Relaxed structures from a DFT study of an O vacancy holding one H in amorphous In-Ga oxide (In:Ga = 1:2)

They can include metastable forms and reference structures, such as a clean host or a free molecule. Learned potentials proposed many of the starting structures, and made any amorphous part.

A periodic cell (Ga48HIn24O107, charge -1), relaxed in r2SCAN:
180
Lattice="13.0972 0 0 0 13.0972 0 0 0 13.0972" pbc="T T T"
O 0.959 5.961 0.149
O 10.538 9.373 0.086
O 8.377 11.049 0.217
O 3.135 9.075 0.321
Ga 10.245 11.211 0.339
Ga 13.031 1.704 0.494
O 0.56 10.489 0.486
O 11.153 12.807 0.654
Ga 2.668 3.178 0.757
O 5.791 11.562 0.831
O 3.92 5.927 0.89
In 4.646 0.201 0.985
Ga 11.117 4.132 1.169
O 6.849 5.697 1.195
Ga 8.727 5.964 1.2
O 12.719 8.111 1.214
O 0.738 0.442 1.518
O 6.399 1.456 1.45
O 3.155 1.572 1.454
O 11.604 2.396 1.453
O 9.414 4.378 1.637
In 9.987 1.095 1.926
Ga 0.18 6.491 1.885
O 7.552 9.162 1.87
Ga 7.189 10.973 1.858
In 1.738 9.213 2.033
In 12.727 11.874 2.074
O 9.423 7.37 2.2
O 12.45 4.884 2.28
O 10.896 10.811 2.296
O 2.417 4.073 2.367
In 11.085 8.704 2.447
Ga 3.134 5.791 2.52
O 1.835 7.093 2.501
O 3.423 12.298 2.466
Ga 2.169 0.517 2.749
Ga 6.276 5.544 2.916
O 8.378 11.981 2.881
Ga 6.862 2.059 3.119
O 3.385 9.549 3.254
O 0.487 10.288 3.328
O 8.704 1.913 3.367
In 5.061 8.288 3.396
Ga 8.243 8.306 3.374
O 11.219 0.102 3.464
O 6.208 3.747 3.469
O 12.076 7.208 3.582
O 5.959 11.117 3.562
O 4.567 5.811 3.677
Ga 4.114 11.167 3.731
O 7.49 6.553 3.95
Ga 10.064 11.584 3.943
Ga 2.084 3.326 4.05
Ga 12.749 4.412 4.017
O 0.746 12.851 3.999
O 0.244 2.652 4.106
O 9.696 9.405 4.102
O 2.798 1.58 4.155
O 6.302 0.876 4.447
Ga 7.204 12.297 4.404
Ga 12.46 1.048 4.564
O 1.289 5.058 4.601
H 7.331 8.973 4.708
Ga 1.124 11.195 4.811
Ga 9.123 1.413 5.139
O 10.816 2.178 5.238
Ga 11.321 6.737 5.157
O 2.951 11.413 5.205
O 9.007 12.686 5.174
In 5.299 4.292 5.318
O 11.598 4.906 5.345
O 3.294 3.68 5.429
O 11.071 11.194 5.613
Ga 7.975 6.304 5.74
O 4.979 8.947 5.681
Ga 3.544 1.709 5.82
O 9.631 7.087 5.796
O 7.255 4.644 6.014
O 2.184 7.743 6.102
In 10.203 9.312 6.193
O 6.646 12.001 6.157
In 2.499 5.602 6.267
O 12.034 7.982 6.34
Ga 6.691 9.078 6.303
O 12.774 0.515 6.38
Ga 10.995 3.528 6.436
O 0.663 10.388 6.406
O 7.918 1.871 6.488
O 4.567 5.888 6.452
O 4.312 0.192 6.58
Ga 6.206 0.763 6.553
Ga 0.628 8.575 6.562
O 5.232 2.505 6.664
Ga 3.691 8.571 6.901
O 8.265 9.878 6.923
Ga 11.32 12.485 6.906
O 7.147 7.392 7.027
Ga 3.287 11.836 7.007
O 2.338 2.05 7.244
O 9.577 4.271 7.334
Ga 7.804 3.551 7.426
O 10.377 0.803 7.697
Ga 0.988 0.914 7.678
Ga 7.383 11.426 7.754
O 12.084 3.142 7.876
O 3.466 10.197 7.885
O 1.779 12.39 7.933
O 1.558 5.057 8.101
In 5.633 6.24 8.249
O 10.333 9.159 8.295
O 6.235 10.021 8.286
O 6.624 0.072 8.39
In 3.976 2.756 8.405
O 3.791 7.523 8.423
O 11.71 5.838 8.457
O 0.685 8.613 8.498
O 11.872 11.746 8.508
Ga 12.985 4.549 8.706
O 7.389 5.054 8.719
In 0.588 10.802 8.705
Ga 9.863 5.387 8.774
Ga 11.526 1.628 8.944
In 8.27 8.505 8.944
O 4.365 4.707 9.015
O 8.741 11.75 9.036
In 8.641 0.791 9.051
O 7.795 2.641 9.064
In 11.739 7.841 9.198
O 0.214 1.339 9.309
Ga 4.816 10.515 9.367
O 4.098 12.295 9.503
Ga 2.685 4.961 9.689
O 9.659 6.999 9.655
O 6.605 7.484 9.665
In 2.351 8.161 9.778
In 10.491 10.749 9.79
O 4.979 1.85 9.884
Ga 5.714 0.132 10.174
O 2.534 3.164 10.152
O 10.297 1.461 10.267
Ga 7.757 4.043 10.252
O 9.576 4.543 10.444
O 12.08 9.585 10.426
O 0.029 4.056 10.495
O 1.528 11.095 10.545
O 4.164 9.23 10.612
O 1.925 6.25 10.685
O 8.73 9.568 10.768
O 5.947 11.307 10.838
Ga 2.757 12.437 10.775
O 7.494 0.463 10.941
Ga 0.878 2.272 10.939
Ga 5.548 7.933 11.015
O 11.949 6.878 11.199
O 2.329 1.01 11.328
In 7.977 11.511 11.265
Ga 3.878 2.131 11.36
Ga 10.22 5.993 11.491
O 4.575 6.481 11.508
O 10.179 11.972 11.53
O 1.383 8.592 11.619
O 6.9 3.757 11.848
Ga 13.046 5.374 11.838
O 12.462 1.327 11.893
Ga 10.662 0.7 11.956
O 5.134 0.871 12.142
In 12.417 8.787 12.333
Ga 1.904 10.298 12.316
O 6.337 8.773 12.427
O 3.269 11.621 12.403
In 7.186 1.741 12.615
O 3.995 3.509 12.606
O 11.38 4.922 12.644
O 8.947 6.736 12.597
In 4.88 10.275 12.621
In 2.722 7.033 12.654
In 5.445 5.062 12.785
O 1.096 2.996 12.883
In 8.425 8.8 12.887
O 9.229 1.395 13.061

A periodic cell (Ga48HIn24O107, charge -1), relaxed in HSE06:
180
Lattice="13.0972 0 0 0 13.0972 0 0 0 13.0972" pbc="T T T"
O 0.946 5.97 0.132
O 10.52 9.385 0.096
O 8.367 11.064 0.202
O 3.129 9.044 0.295
Ga 10.232 11.215 0.33
Ga 13.038 1.689 0.497
O 0.569 10.455 0.474
O 11.154 12.789 0.661
Ga 2.672 3.174 0.764
O 5.774 11.557 0.846
O 3.891 5.899 0.87
In 4.681 0.229 1.014
Ga 11.116 4.132 1.184
O 6.838 5.672 1.201
Ga 8.713 5.969 1.211
O 12.67 8.091 1.205
O 6.416 1.476 1.448
O 11.609 2.395 1.44
O 0.736 0.429 1.532
O 3.158 1.569 1.458
O 9.418 4.394 1.641
In 10.009 1.091 1.926
Ga 0.174 6.496 1.873
O 7.58 9.178 1.859
Ga 7.192 10.979 1.856
In 1.771 9.21 2.015
In 12.738 11.854 2.058
O 9.412 7.369 2.207
O 12.446 4.894 2.292
O 10.92 10.803 2.32
O 2.402 4.07 2.368
Ga 3.129 5.786 2.511
O 1.829 7.095 2.483
In 11.062 8.697 2.45
O 3.461 12.332 2.483
Ga 2.177 0.517 2.756
Ga 6.268 5.545 2.927
O 8.391 11.976 2.873
Ga 6.887 2.074 3.119
O 3.412 9.57 3.209
In 5.083 8.299 3.331
O 0.539 10.306 3.294
O 8.726 1.913 3.352
Ga 8.233 8.307 3.374
O 11.234 0.11 3.467
O 6.235 3.749 3.491
O 12.06 7.216 3.58
O 5.979 11.129 3.565
O 4.552 5.748 3.664
Ga 4.137 11.171 3.721
O 7.496 6.546 3.944
Ga 10.079 11.59 3.944
Ga 12.759 4.422 4.026
O 0.759 12.854 4.014
O 0.243 2.661 4.118
Ga 2.088 3.328 4.055
O 9.686 9.397 4.109
O 2.792 1.585 4.164
O 6.333 0.883 4.437
Ga 7.227 12.307 4.397
Ga 12.474 1.048 4.567
O 1.298 5.055 4.613
H 7.317 8.972 4.717
Ga 1.15 11.19 4.793
Ga 9.126 1.426 5.132
O 9.023 12.704 5.148
Ga 11.305 6.748 5.15
O 2.97 11.399 5.191
O 10.811 2.193 5.261
In 5.293 4.289 5.32
O 11.606 4.919 5.349
O 3.295 3.672 5.436
O 11.044 11.19 5.634
Ga 7.961 6.307 5.735
O 4.967 8.959 5.694
Ga 3.553 1.709 5.824
O 9.619 7.085 5.794
O 7.24 4.652 6.022
O 2.163 7.732 6.13
In 10.179 9.309 6.199
O 6.693 12.026 6.16
In 2.5 5.598 6.274
O 12.018 7.993 6.327
Ga 6.669 9.066 6.321
O 12.768 0.53 6.389
Ga 10.981 3.554 6.439
O 0.674 10.38 6.378
Ga 6.226 0.77 6.547
O 7.921 1.892 6.476
O 4.552 5.873 6.452
O 4.33 0.182 6.551
Ga 0.608 8.574 6.568
O 5.23 2.498 6.668
Ga 3.676 8.581 6.897
Ga 11.331 12.478 6.917
O 7.124 7.377 7.019
O 8.247 9.847 6.962
Ga 3.299 11.836 6.984
O 2.368 2.037 7.263
O 9.567 4.313 7.336
Ga 7.802 3.564 7.429
O 10.383 0.777 7.721
Ga 0.996 0.924 7.676
Ga 7.377 11.427 7.764
O 12.043 3.169 7.899
O 3.444 10.207 7.881
O 1.786 12.398 7.893
O 1.547 5.045 8.097
In 5.614 6.241 8.243
O 10.337 9.163 8.3
O 6.202 10.052 8.273
O 6.633 0.08 8.397
In 3.997 2.751 8.415
O 3.786 7.536 8.416
O 11.725 5.858 8.488
O 0.672 8.636 8.505
O 11.891 11.717 8.505
Ga 12.982 4.552 8.718
O 7.312 5.018 8.73
In 0.622 10.816 8.664
Ga 9.895 5.392 8.786
Ga 11.523 1.632 8.944
In 8.276 8.507 8.949
O 4.34 4.705 8.992
O 8.741 11.749 9.042
In 8.649 0.783 9.071
O 7.849 2.64 9.058
In 11.722 7.855 9.226
O 0.214 1.362 9.297
Ga 4.799 10.52 9.367
O 4.093 12.294 9.515
O 9.648 7.002 9.642
O 6.591 7.511 9.637
Ga 2.671 4.942 9.681
In 2.346 8.158 9.764
In 10.497 10.754 9.79
O 4.978 1.842 9.897
Ga 5.717 0.126 10.173
O 2.538 3.156 10.162
Ga 7.745 4.033 10.248
O 10.306 1.457 10.273
O 9.554 4.567 10.446
O 0.048 4.07 10.505
O 12.032 9.559 10.464
O 1.515 11.094 10.52
O 4.162 9.227 10.603
O 1.97 6.261 10.67
O 8.721 9.574 10.764
O 5.948 11.314 10.837
Ga 2.75 12.424 10.78
O 7.493 0.458 10.949
Ga 0.889 2.268 10.946
Ga 5.553 7.94 11.008
O 11.921 6.869 11.215
O 2.335 1.001 11.324
In 7.974 11.507 11.255
Ga 3.883 2.116 11.374
Ga 10.2 5.994 11.51
O 4.613 6.483 11.53
O 10.179 11.972 11.525
O 1.369 8.58 11.594
O 6.901 3.742 11.85
O 12.468 1.317 11.897
Ga 13.01 5.37 11.852
Ga 10.665 0.696 11.957
O 5.139 0.868 12.16
In 12.405 8.783 12.349
Ga 1.896 10.267 12.287
O 6.338 8.799 12.41
O 3.252 11.579 12.383
In 7.2 1.737 12.615
O 4.002 3.494 12.616
O 11.359 4.909 12.65
O 8.938 6.75 12.612
In 2.724 7.016 12.632
In 4.88 10.285 12.616
In 5.442 5.05 12.792
O 1.106 2.973 12.889
In 8.418 8.814 12.885
O 9.237 1.381 13.07
